Simulation summary

| Crystal | Symmetry | System | Functional | Remark | Result |
|---|---|---|---|---|---|
| ordered CdTe0.5Se0.5 | #115 | - | r²SCAN+rVV10 | - | ΔH_f -0.61 eV/atom |
| Cu3AlGeS5 | P21 | (10-2) surface | r2SCAN | may be polar | E_surf 0.44 J m-2 |
| W4B4Se11S | P-3m1 | - | r²SCAN+rVV10 | - | mass density 7.46 g cm⁻³; energy relative to the most stable decomposition products 9 meV atom⁻¹; energy of cohesion 5.06 eV/atom |
| Mg5Rh6Tl | #71 | - | r2SCAN | - | B_0 134 GPa |